GdAs23Te12Se24 (space group Cm) / r2SCAN+rVV10 / atomic volume: 26.4 Å³/atom